First-principles data

Sn migration by the vacancy mechanism in RuAl (Pm-3m) (on Al's site, paired with a vacancy of Al) was studied in PBEsol on r2SCAN geometries (remark: the same calculation in r2SCAN missed its lab check; a structure wasn't relaxed in its final electronic state; the vacancy wasn't relaxed in its final electronic state), where its Q at fixed vacancy concentration equals 3.04 eV.